Within DFT (PBEsol), ZrNbFe4 (F-43m) is found to have a density of states within about 0.4 eV of the Fermi energy of 1.217 states/eV per atom, a spin polarization around the Fermi energy of -15.08 % and a largest local spin magnetic moment μ_spin of 1.494 μB.

Ni2InSn3 (Pn-3m) was studied in HSE06 hybrid DFT, where its density of states within about 0.4 eV of the Fermi energy equals 0.268 states/eV per atom and its highest Γ-point phonon frequency of the simulation cell equals 192.8 cm⁻¹.

Within vdW-DF-cx, a (110) slab of RuPt intermetallic (P4/mmm, #123) (slab thickness = 7.6 Å) is found to have a work function Φ of 5.56 eV.

Within r2SCAN meta-GGA, a neutral Fe vacancy (site 3 of 3) in Ti4Fe3Pd (P4/mmm) (32-atom cell) (remark: doubtful) is found to have a mean outward relaxation of the nearest neighbours around the defect of -0.037 Å and a largest host-atom relaxation distance of 0.038 Å.